Calculated properties

Q: What does GGA-PBEsol give for the (0001) surface of hcp Co [P63/mmc] (7.9 Å film)?
A: The average nearest-neighbor distance is 2.383 Å, the film thickness (nucleus to nucleus) is 5.871 Å and the smallest interatomic separation is 2.383 Å.

Task: estimate the GGA-PBE result for In₂PAs (112̄0) [No. 160] (4.3-Å-thick slab).
Answer: average nearest-neighbor distance 2.549 Å, film thickness (nucleus to nucleus) 2.829 Å and smallest interatomic separation 2.514 Å

Task: estimate the GGA-PBEsol result for a two-dimensional crystal of Ga₄Te₃Se.
Answer: average nearest-neighbor distance 2.517 Å, vertical distance between the top and bottom atoms 5.044 Å, a-axis lattice constant 3.985 Å, cell length b 6.875 Å, mean Te–neighbor distance (3 nearest neighbors) 2.650 Å and mean Se–neighbor distance (3 nearest neighbors) 2.507 Å

Q: What does GGA-PBEsol give for a (001)-oriented surface of LiFeO₂ (lithium iron dioxide) [No. 141] (4.1-Å-thick slab)?
A: The average nearest-neighbor distance is 1.996 Å, the film thickness (nucleus to nucleus) is 2.240 Å and the smallest interatomic separation is 1.995 Å.

Q: What does GGA-PBEsol give for Ga₃P₂As (112̄0) [No. 156] (7.8-Å-thick slab)?
A: The average nearest-neighbor distance is 2.349 Å, the film thickness (nucleus to nucleus) is 6.583 Å and the smallest interatomic separation is 2.319 Å.

Q: What does LDA give for Pb₅S₄Se (100) [No. 139] (8.3-Å-thick slab)?
A: The average nearest-neighbor distance is 2.726 Å, the film thickness (nucleus to nucleus) is 6.955 Å and the smallest interatomic separation is 2.703 Å.

Task: estimate the GGA-PBE result for a (001)-oriented surface of FePdSi₂ (iron palladium silicide) [No. 4] (14.0-Å-thick slab) (remark: doubtful).
Answer: average nearest-neighbor distance 2.356 Å, film thickness (nucleus to nucleus) 12.79 Å and smallest interatomic separation 2.291 Å

Task: estimate the GGA-PBEsol result for a (100)-oriented surface of ZrTiO₄ (zirconium titanate) [No. 119] (9.7-Å-thick slab).
Answer: average nearest-neighbor distance 1.926 Å, film thickness (nucleus to nucleus) 8.752 Å and smallest interatomic separation 1.757 Å

Task: estimate the GGA-PBEsol result for Ta₂CN (100) [No. 44] (7.4-Å-thick slab).
Answer: average nearest-neighbor distance 2.120 Å, film thickness (nucleus to nucleus) 5.774 Å and smallest interatomic separation 1.990 Å

Task: estimate the GGA-PBE result for GeSi₂N₄ (010) [No. 11] (6.0-Å-thick slab).
Answer: average nearest-neighbor distance 1.698 Å, film thickness (nucleus to nucleus) 4.968 Å and smallest interatomic separation 1.617 Å

Task: estimate the PBE+D3(BJ) result for a two-dimensional crystal of In₂SeS [No. 160] (4 monolayers).
Answer: average nearest-neighbor distance 2.593 Å, vertical distance between the top and bottom atoms 29.80 Å and average spacing between neighboring layers 8.175 Å

Q: What does GGA-PBEsol give for delta′-dititanium nitride (100) (8.2-Å-thick slab)?
A: The average nearest-neighbor distance is 2.016 Å, the film thickness (nucleus to nucleus) is 6.348 Å and the smallest interatomic separation is 1.984 Å.

Task: estimate the GGA-PBE result for a (110)-oriented surface of Mo₆C₅ (molybdenum carbide) [No. 12] (8.9-Å-thick slab).
Answer: average nearest-neighbor distance 2.012 Å, film thickness (nucleus to nucleus) 7.470 Å and smallest interatomic separation 1.949 Å

Task: estimate the GGA-PBEsol result for the (001) surface of rock-salt TiN [Fm-3m] (4.2 Å film).
Answer: average nearest-neighbor distance 2.037 Å, film thickness (nucleus to nucleus) 2.171 Å and smallest interatomic separation 2.037 Å

Q: What does PBE+D3(BJ) give for a two-dimensional crystal of GaInSeTe [No. 156] (2 monolayers)?
A: The average nearest-neighbor distance is 2.643 Å, the vertical distance between the top and bottom atoms is 13.69 Å and the average spacing between neighboring layers is 8.594 Å.

Q: What does GGA-PBEsol give for the (11-20) surface of CdHgSeTe [R3m] (8.9 Å film)?
A: The average nearest-neighbor distance is 2.649 Å, the film thickness (nucleus to nucleus) is 7.548 Å and the smallest interatomic separation is 2.592 Å.